{"compound": "Co(CH3N(CH3)CH2CHN(CH3)CH3)Cl2 adsorbed on Al/Co-terminated CoAl(110)", "method": "rev-vdW-DF2", "remark": "some starts fell apart, so it may be short-lived", "shortest bond from adsorbate Co to surface Al [Å]": 2.40, "shortest bond from adsorbate Co to surface Co [Å]": 2.43, "shortest bond from adsorbate N to surface Al [Å]": 2.45, "shortest bond from adsorbate Cl to surface Co [Å]": 2.29, "shortest bond from adsorbate Cl to surface Al [Å]": 2.46, "Co-N bond length within the adsorbate [Å]": 1.96}